Calculated properties

## La2Ni4InAs3 (P-4m2)
r2SCAN results
average QTAIM atomic volume of La: 20.8 Å3
average QTAIM atomic volume of Ni: 14.0 Å3
average QTAIM atomic volume of In: 18.7 Å3
average QTAIM atomic volume of As: 20.2 Å3

## Fe4Ni5Pt (C2/m)
r2SCAN results
average QTAIM atomic volume of Fe: 10.5 Å3
average QTAIM atomic volume of Ni: 11.4 Å3
average QTAIM atomic volume of Pt: 17.6 Å3